Computed values

crystal	theory	transition-state entropy at 298 K and 1 bar (relative to the separated reactants, triplet path, step 2 of 2) [J/(mol K)]	zero-point contribution to the transition-state enthalpy (relative to the separated reactants, triplet path, step 2 of 2) [kJ/mol]
homogeneous gas-phase protolytic reaction between PtF6 and CH3SH producing Pt(CH3S)F5 and HF	ωB97X-D3(BJ)	-123.9	0.0